{"formula": "K3Sr", "sg": "Pm-3m", "xc": "MACE-MPA-0 (machine-learned potential)", "mean atomic volume [Å^3/atom]": 68.4}
{"formula": "Li4Ti2SiGeO10", "sg": "No. 115", "xc": "HSEsol", "calculated smallest valence-to-conduction band gap at the same k-point [eV]": 5.646}
{"formula": "In3GaTe4", "sg": "P3m1", "case": "-1% biaxial strain in the (0001) plane", "xc": "r2SCAN+D3(BJ)", "calculated smallest valence-to-conduction band gap at the same k-point [eV]": 0.771}
{"formula": "HfWO5", "sg": "Pmc21", "xc": "PBE", "ΔH_f [eV atom⁻¹]": -2.65}
{"formula": "211 MAX phase Nb2AlC", "case": "under an applied pressure of 12 GPa", "xc": "PBE", "remark": "without LO-TO splitting", "highest phonon wavenumber at q = 0 (without LO–TO splitting) [cm-1]": 670}
{"formula": "PtBiSb", "sg": "No. 146", "case": "-1.5% equibiaxial strain in (0001)", "xc": "r2SCAN", "mean atomic volume [Å^3/atom]": 24.0}
{"formula": "TiVO4", "sg": "No. 65", "xc": "PBE", "near-Fermi-level density of states (DOS, window half-width ≈ 0.2 eV) [states/eV per atom]": 0.483, "spin polarization near E_F [%]": 99.63, "maximum site-projected spin moment [Bohr magnetons]": 0.771}
{"formula": "PdAu", "sg": "No. 166", "case": "-1.5% equibiaxial strain in (10-10)", "xc": "PBE", "near-Fermi-level density of states (DOS, window half-width ≈ 0.2 eV) [states/eV per atom]": 0.645, "⟨v_F⟩ [10⁵ m/s]": 5.085, "energy relative to the unstrained structure [meV atom⁻¹]": 4.781, "avg. in-plane stress (+ = tension) [GPa]": -2.909}